Calculated properties

GGA-PBE predicts that rhombohedral chromic fluoride (CrF₃) (R3̄c, #167) has a volume per atom of 12.6 Å3/atom.
PBEsol against the same mixture predicts that monoclinic CuNiO(PO₄) (C2/m, #12) (compare: mixture) has a formation energy with respect to competing phases (PBEsol) of 18 meV/atom.
r²SCAN predicts that orthorhombic Ac₃Pd₄Bi (Pmmm, #47) has a volume per atom of 26.8 Å3/atom.
GGA-PBE predicts that orthorhombic Ta₃W₂Ni₂Os (Pmma, #51) has a ρ_calc of 16.52 g/cm3, a formation energy ΔE_cp relative to the most competing phases of 58 meV/atom, a cohesive energy of 7.61 eV per atom and a DOS(E_F) of 0.48 per eV per atom.
r²SCAN+rVV10 gives rocksalt strontium polonide a net spin moment of 0.00 μB per atom.
the learned potential PET-MAD, at its own relaxed structure and not DFT's gives Y2ZnThO6 (Cmc21) an average atomic volume at the MLIP-relaxed geometry of 13.81 Å3/atom, a formation energy ΔE_f predicted by a machine-learned interatomic potential (MLIP) for its own relaxed structure of -3.479 eV per atom and an energy above the convex hull after relaxation with a machine-learned potential alone of 49 meV/atom.
GGA-PBE predicts that chalcopyrite-type LiPN₂ has a formation enthalpy of -0.79 eV per atom.
r²SCAN+rVV10 gives monoclinic HgAu₂Se₂ (P2₁/m, #11) a volume per atom of 26.1 Å3/atom.
GGA-PBE predicts that cubic caesium fluoride (CsF) (F4̄3m, #216) has a net spin moment of 0.00 μB per atom.
r²SCAN predicts that hexagonal EuPt₅H₃ (P6mm, #183) has a volume per atom of 14.0 Å3/atom.
TASK predicts that rhombohedral TlLuSe₂ (R3̄m, #166) has a calculated E_g^dir − E_g (TASK) of 1.40 eV.
r²SCAN+U gives hexagonal AgFeOF₂ (P6₃/mmc, #194) a ρ_calc of 5.45 g/cm3 and a formation energy ΔE_cp relative to the most competing phases of 66 meV/atom.